Computed values

monoclinic IGZO (P2/m, No. 10), substitutional nitrogen on the oxygen site adjacent to substitutional lithium on the zinc site, ordered cations, at the O site with nearest neighbours 2 Ga + 2 Zn (d_avg = 2.03 Å), spin moment 1 μB in the +1 charge state and 0 μB in the 0 charge state; HISS + one-dimensional multiphonon theory with HSE06 coupling (remark: one charge is never the lowest (negative U); such values missed their lab check badly, and real capture can be far faster); hole capture cross-section σ_p at 300 K via direct multiphonon emission, defect charge q = 0 before capture 1.3e-15 cm²
baddeleyite-type hafnium oxide, oxygen vacancy defect adjacent to substitutional calcium on the hafnium site, O site type: 3 × Hf at mean 2.08 Å, spin polarization 0 μB at q = 0 and 1 μB at q = -1, metastable minimum used for q = -1; HSE06 + one-dimensional multiphonon theory (remark: such values missed their lab check badly, and real capture can be far faster); direct multiphonon electron capture cross-section at 300 K, charge state 0 1e-14 cm²; direct multiphonon electron capture cross-section at 150 K, charge state 0 1.7e-14 cm²; direct multiphonon electron capture cross-section at 450 K, charge state 0 7.3e-15 cm²; electron capture coefficient C_n at 300 K by direct multiphonon capture, initial charge state 0 9.7e-08 cm³/s; apparent activation energy for thermally activated electron capture, from σ_n(T) near 300 K, capture at charge 0 -0.02 eV